{"compound": "O6TiV2", "space_group": "P21", "method": "derived from displacements and Berry phases for the dielectric response (r2SCAN+U)", "mean infrared-active phonon frequency [cm⁻¹]": 161}
{"compound": "orthorhombic YFeO3", "space_group": "Pnma", "method": "derived from displacements and Berry phases for the dielectric response (r2SCAN+U)", "mean infrared-active phonon frequency [cm⁻¹]": 235}